Calculated properties

DD-RSH-CAM gives the point defect K<sub>Al</sub> in ordered Ga<sub>0.875</sub>Al<sub>0.125</sub>As (F-43m) (ordered alloy) (remark: this charge state isn't settled) a d<sub>NN</sub>(K–As) at q = +1 of 2.83 Å and a potassium displacement from the lattice site in the +1 charge state of 1.16 Å.